DFT results

| compound | symmetry | system | theory | density of states at the Fermi energy [states/eV per atom] |
|---|---|---|---|---|
| ReSSe | - | sheet, on the lattice of WSSe | DFT (PBE) | 1.216 |
| GaInN₂ | P4/mmm | - | WC | 0.133 |